Computed values

With BEEF-vdW, we obtain for Pb4Sn2Te3Se3 (space group C2/m) a formation energy of -0.44 eV/atom.
Calculations on GeSc₂Se₂Te₂ (space group R3̄m, rhombohedral) with mBEEF yield a formation energy of -0.61 eV/atom.
With rev-vdW-DF2, we obtain for WTi₃Se₈ (space group P6̄m2, hexagonal) a formation energy of -0.89 eV/atom.
Calculations on Pb₂FeTaO₆ (space group P4/mmm, tetragonal) with WC (remark: not the ground state) yield a formation energy of -1.80 eV/atom.
Calculations on Na2TiF6 (space group P-31m) with DFT-r2SCAN yield a formation energy of -3.47 eV/atom.
With DFT (LDA), we obtain for Cs4AuH3 (space group Fmmm) (remark: doubtful: it includes the strain energy of another functional's geometry) a formation energy of -0.31 eV/atom.
With optB86b-vdW, we obtain for CdHg₃Pb₂Si₂P₈ (space group C2, monoclinic) (remark: doubtful: it includes the strain energy of another functional's geometry) a formation energy of 0.10 eV/atom.
Calculations on Pb₂AlNbO₆ (space group Fm3̄m, cubic) with DFT-r2SCAN yield a formation energy of -2.41 eV/atom.
Calculations on Be₂Zn₅S₅Se₂ (space group R3m, rhombohedral) with PET-OMat-S (machine-learned potential) yield a formation energy of -0.79 eV/atom.
Calculations on Rb2GeSb2 (space group Ibam) with DFT-PBEsol yield a formation energy of -0.30 eV/atom.
Calculations on In₃AlP₂Sb₂ (space group Cm, monoclinic) with SevenNet-0 (machine-learned potential) yield a formation energy of -0.18 eV/atom.
With DFT-PBEsol, we obtain for CaAl₂O₄ (space group P2₁/m, monoclinic) a formation energy of -3.17 eV/atom. In experiments on CaAl2O4 (P21/c), the formation enthalpy is -560 kcal/mol, or -3.47 eV/atom (298 K).